wurtzite GaN, Si at the N position ($\mathrm{Si_{N}}$), lowest formation energy configuration for each q
functional: HSE06
remark: not checked against measurements
(0/-1) charge transition level above the VBM at -1.5% hydrostatic volume change: 1.832 eV
(0/-1) charge transition level above the VBM at +1.5% hydrostatic volume change: 1.781 eV
(0/-1) charge transition level above the VBM at -2% biaxial strain in the (001) plane: 1.890 eV
(0/-1) charge transition level above the VBM at +2% biaxial strain in the (001) plane: 1.742 eV
(0/-1) charge transition level above the VBM at -1% strain under uniaxial stress along [100], most favorable defect orientation: 1.836 eV
(0/-1) charge transition level above the VBM at +1% strain under uniaxial stress along [100], most favorable defect orientation: 1.799 eV

diamond cubic Si (Fd$\bar{3}$m, #227), native Si interstitial ($\mathrm{Si_{i}}$), lowest formation energy configuration for each q
functional: HSE06
(0/-1) charge transition level above the VBM at -1.5% hydrostatic volume change: 1.057 eV
(0/-1) charge transition level above the VBM at +1.5% hydrostatic volume change: 1.088 eV
(0/-1) charge transition level above the VBM at -1% strain under uniaxial stress along [110], most favorable defect orientation: 0.967 eV

low quartz (SiO$_{2}$), complex of H in an interstitial position and As at the Si position ($\mathrm{H_{i}}$–$\mathrm{As_{Si}}$), lowest formation energy configuration for each q
functional: HSE06
remark: the pair may not be bound; not checked against measurements
(0/-2) charge transition level above the VBM at -1.5% hydrostatic volume change: 6.928 eV
(0/-2) charge transition level above the VBM at +1.5% hydrostatic volume change: 6.906 eV
(0/-2) charge transition level above the VBM at -2% biaxial strain in the (001) plane: 6.905 eV
(0/-2) charge transition level above the VBM at -1% strain under uniaxial stress along [100], most favorable defect orientation: 6.922 eV
(0/-2) charge transition level above the VBM at +1% strain under uniaxial stress along [100], most favorable defect orientation: 6.901 eV

monoclinic HfO2 (P21/c), Si on Hf's site next to interstitial Cu, in its lowest form at each charge
functional: HSE06
remark: the supercell may bias an open shell's anisotropy; not checked against measurements
(+3/+2) charge transition level above the VBM at -1.5% hydrostatic volume change: 0.609 eV
(+3/+2) charge transition level above the VBM at +1.5% hydrostatic volume change: 0.719 eV
(+3/+2) charge transition level above the VBM at -2% biaxial strain in the (001) plane: 0.613 eV
(+3/+2) charge transition level above the VBM at +2% biaxial strain in the (001) plane: 0.788 eV
(+3/+2) charge transition level above the VBM at -1% strain under uniaxial stress along [100]: 0.638 eV
(+3/+2) charge transition level above the VBM at +1% strain under uniaxial stress along [100]: 0.672 eV